| Compound | Space group | System | Method | Remark | Result |
|---|---|---|---|---|---|
| Rh(100) with adsorbed BOC(CH3)(CHC(CH3)(O)) | - | - | rev-vdW-DF2 | this method missed its lab check | formation energy referenced to gas-phase BH3, H2O, CH4 and H2 1.19 eV |
| ZrB2 | P6/mmm, No. 191 | antimony at the zirconium position (Sb_Zr) | PBEsol on r²SCAN geometries | not checked against measurements; may not be converged with the cell's size | defect formation energy of dissolved Sb, chemical potentials fixed by bulk Sb and bulk Zr 7.37 eV |
| c-In2O3 | - | defect pair of nitrogen at the oxygen position and magnesium at the indium position (N_O–Mg_In), charge +2, spin 1, on the In site with 6 O at a mean 2.19 Å, about C1 symmetry, nucleus: In with 5 O at 2.09 to 2.19 Å and 1 N at 2.55 Å, 2.55 Å from the atom with the most spin | r²SCAN on HSE06 geometries | - | ¹¹⁵In nuclear quadrupole coupling constant 267 MHz; spin-up minus spin-down electron count in the atom's Voronoi cell 0.015 electrons |
| V_O + F near the interface of m-HfO2(001) on amorphous SiO2 | - | d = 0.8 Å from interface 2 into m-HfO2 | HSE06 hybrid DFT | one site in one model; not checked against measurements | fluorine binding energy (positive when bound, relative to the free atom) for a charge-conserving reaction at q = +1 7.14 eV; fluorine binding energy (positive when bound, relative to the free atom) for a charge-conserving reaction at q = 0 6.21 eV |
| GaN | - | sodium at the gallium position (Na_Ga), charge -2, C3v symmetry, local vibrational mode: the 7th highest of 7, mainly a stretch of N-Na, in a phonon gap | r2SCAN meta-GGA | its lab check passed, but had no case like this | harmonic wavenumber ν̃ 496 1/cm; harmonic vibrational frequency with one ¹⁴N atom 2.20 Å from the defect's Na replaced by ¹⁵N 485 1/cm |
| TiN(100) (clean surface) | - | surface N atom (bonded to 5 Ti, and to Si of the adsorbate; 0.1 Å above the adsorbate-free surface's top heavy atom) beside intact adsorbed SiCl2, θ = 0.86 nm⁻² | r²SCAN+rVV10 | - | N-Ti bond length (min) 2.19 Å; largest bond length d(N–Ti) 2.31 Å; N–Si(ads) bond length 1.80 Å |
| Mo(110) (clean) | - | gain peak (mostly the umbrella of CH3 bonded to Mo and Si) in the infrared difference spectrum (after less before, reacting groups only, field normal to the surface, 20 cm-1 line width) of the step SiHMe3 → SiMe3* + H*, cell covering 1.1 square nanometres | r²SCAN+rVV10 | such values missed their lab check in r2SCAN+rVV10; the product may have lower forms | band position (harmonic approximation) 1343 1/cm |
| monoclinic HfO2 | P2_1/c, No. 14 | defect pair of sulfur at the oxygen position and lutetium at the hafnium position (S_O–Lu_Hf), defect charge +3, O site with CN = 3, host d(O–Hf) = 2.04–2.14 Å | r2SCAN meta-GGA | such values missed their lab check | initial-state O 1s core-level shift ΔE_B with respect to the perfect crystal for the atom at 1.4 Å from the defect centre 3.05 eV; initial-state O 1s core-level shift ΔE_B with respect to the perfect crystal for the atom at 2.1 Å from the defect centre 0.58 eV; initial-state O 1s core-level shift ΔE_B with respect to the perfect crystal for the atom at 2.2 Å from the defect centre 0.67 eV; initial-state O 1s core-level shift ΔE_B with respect to the perfect crystal for the atom at 2.8 Å from the defect centre 0.55 eV; initial-state O 1s core-level shift ΔE_B with respect to the perfect crystal for the atom at 2.9 Å from the defect centre 3.32 eV; initial-state O 1s core-level shift ΔE_B with respect to the perfect crystal for the atom at 3.0 Å from the defect centre 0.61 eV |
| V_O with added N near the a-HfO2/a-InGa3Zn2O8 interface | - | 2.0 Å into the a-HfO2 from interface 1 | r2SCAN meta-GGA | one site in one model; includes a wider rearrangement of the stack; a lower state of another sort isn't counted; a lower structure may be missing; the defect moves or rebonds away from this site; not checked against measurements | defect passivation energy, N2 molecule reference, mid-gap Fermi level of amorphous InGa3Zn2O8 (negative = energy released) 0.42 eV; energy change on passivation from NH3, evolving 3/2 H2, with the Fermi level at midgap of amorphous InGa3Zn2O8 (exothermic < 0) 1.41 eV |
| 2H-MoS2 | P6_3/mmc, No. 194 | nitrogen at the sulfur position (N_S), total magnetic moment 1 μB for q = 0 and 0 μB for q = -1 | HSE06 hybrid DFT | - | charge-state transition level (0/-) referenced to the VBM 0.24 eV; charge-state transition level (0/-) under the CBM 1.10 eV |
| the aqueous equilibrium [Ca(C6H6O7)(H2O)5] ⇌ [Ca(C6H5O7)(H2O)5]⁻ + H⁺ | - | ligand, in any protonation state: citrate | ωB97M-V/C-PCM//B3LYP-D4 with no outer waters and a literature proton hydration energy | the same calculation in ωB97M-V/SMD missed its lab check | ionisation constant pKa at 25 °C 6.7 |
| gaseous PH2(hmds)⁻ | - | doublet, in loosely held pieces, anion of: (bis(trimethylsilyl)amino)phosphine | ωB97X-D3(BJ) | the ion is at best metastable | minimum interatomic separation between P and H 1.420 Å; distance between P and N 2.601 Å |
| rutile SnO2 | P42/mnm | Nb on Sn's site next to a vacancy of Sn, charge -2, spin 1/2, about C1 symmetry, nucleus: Sn with 6 O at 2.02 to 2.07 Å, 2.06 Å from the atom with the most spin | PBEsol on HSE06 geometries | - | spin-up minus spin-down electron count in the atom's Voronoi cell -0.006 electrons |
| macedonite (PbTiO3) | - | palladium at the titanium position (Pd_Ti) | r2SCAN meta-GGA | this charge state isn't settled | nearest-neighbour Pd–O distance, charge state +2 1.96 Å; palladium displacement from the lattice site in the +2 charge state 0.40 Å |
| hydroxyl-covered hexagonal La2O3(0001) bearing 10.0 OH groups per square nanometer | - | surface O atom (bonded to H and 3 La, and to Mo of the adsorbate; donating an H bond to Cl; 0.1 Å below the adsorbate-free surface's top heavy atom) beside intact adsorbed MoO2Cl2, θ = 0.83 nm⁻² | r²SCAN on r²SCAN+rVV10 geometries | one of several forms of this termination; the surface is metastable, as it has a lower form; partly dissociated, with a bond stretched by over 18%; a bond of the surface opens; a little less sure, as it converged slowly | Q_Bader of O (final state, incl. core-hole charge) -0.86 e |
| tetragonal SrTiO3 | - | rhodium at the titanium position (Rh_Ti), total magnetic moment 2 μB for q = +1 and 1 μB for q = 0 | r²SCAN + one-dimensional multiphonon theory with HSE06 coupling | the carrier changes its orbital on the way; depends on the cell's size; may include a distortion of the host itself; from an extrapolated curve; other routes probably dominate; such values missed their lab check badly, and real capture can be far faster | direct multiphonon electron capture cross-section at 300 K, charge state +1 1.8e-19 cm² |